PBEsol gives L12 Ni3Ge (remark: doubtful) a density of states within about 0.2 eV of the Fermi energy of 0.474 states/eV per atom.
revPBE gives TiTa2NbRu4 (Cmmm) (at 8 GPa) a density of states within about 0.2 eV of the Fermi energy of 0.881 states/eV per atom.
LDA gives BaZrIn6 (P4/mmm) a density of states within about 0.2 eV of the Fermi energy of 0.490 states/eV per atom.
SCAN predicts that L21 AlFe2Cr has a density of states within about 0.2 eV of the Fermi energy of 0.617 states/eV per atom, a mean carrier speed at the Fermi energy of 1.647 10⁵ m/s, a DOS spin polarization near EF of 99.94 % and a largest local magnetic moment (spin contribution) of 1.344 μB.
WC gives PbCuCoRe (F-43m, #216) a density of states within about 0.2 eV of the Fermi energy of 0.884 states/eV per atom, a mean carrier speed at the Fermi energy of 2.443 10⁵ m/s, a DOS spin polarization near EF of -0.94 % and a largest local magnetic moment (spin contribution) of 1.203 μB.
r2SCAN predicts that B19 MoIr (Pmma) (+2% uniaxial strain along [010]) has a density of states within about 0.2 eV of the Fermi energy of 0.665 states/eV per atom, a mean carrier speed at the Fermi energy of 5.753 10⁵ m/s, a strain energy per atom of 9.696 meV atom⁻¹ and a tension-positive uniaxial stress of 10.14 GPa.
PBE gives NbTiO4 (I-4m2, #119) (+1.6% biaxial strain in the (001) plane) a density of states within about 0.2 eV of the Fermi energy of 0.578 states/eV per atom, a DOS spin polarization near EF of 65.69 %, a largest local magnetic moment (spin contribution) of 0.434 μB, a strain energy per atom of 4.967 meV atom⁻¹ and an average in-plane stress (σxx + σyy)/2 (tensile > 0) of 4.228 GPa.
r2SCAN gives Al5NbTi2 (Pmm2, #25) a density of states within about 0.2 eV of the Fermi energy of 0.435 states/eV per atom.
rVV10 predicts that TiWN (P3m1) has a density of states within about 0.2 eV of the Fermi energy of 0.461 states/eV per atom and a mean carrier speed at the Fermi energy of 4.980 10⁵ m/s.
PBE predicts that vanadium dioxide(R) has a density of states within about 0.2 eV of the Fermi energy of 0.511 states/eV per atom, a DOS spin polarization near EF of 96.35 %, a modulus of rigidity (Hill average) of 117.4 GPa, a Young's modulus (Voigt–Reuss–Hill average) of 300.1 GPa, a largest local magnetic moment (spin contribution) of 0.833 μB and a relative total energy (I4/mmm phase taken as zero) of 19.94 meV atom⁻¹.
WC predicts that rhombohedral perovskite lanthanum cobaltite has a density of states within about 0.2 eV of the Fermi energy of 0.805 states/eV per atom, a DOS spin polarization near EF of -72.78 % and a largest local magnetic moment (spin contribution) of 1.299 μB.
PBEsol predicts that ZnPtTi2 (P4/mmm, #123) has a density of states within about 0.2 eV of the Fermi energy of 0.985 states/eV per atom and a mean carrier speed at the Fermi energy of 2.918 10⁵ m/s.
PBE predicts that VGe2Sb (R3m) has a density of states within about 0.2 eV of the Fermi energy of 0.800 states/eV per atom and a mean carrier speed at the Fermi energy of 2.337 10⁵ m/s.
LAK predicts that InCo2 (P6_3/mmc, #194) (at 16 GPa) has a density of states within about 0.2 eV of the Fermi energy of 0.880 states/eV per atom, a DOS spin polarization near EF of -69.40 % and a largest local magnetic moment (spin contribution) of 1.947 μB.
PBEsol gives ZrHfCN (P2_1/m, #11) (+1.12% shear strain between [100] and [010]) a density of states within about 0.2 eV of the Fermi energy of 0.255 states/eV per atom, a strain energy per atom of 0.881 meV atom⁻¹ and a stress in shear of 2.096 GPa.
rev-vdW-DF2 predicts that Pd2Ag3LiH4 (Amm2, #38) (+1% uniaxial strain along [100]) has a density of states within about 0.2 eV of the Fermi energy of 0.128 states/eV per atom.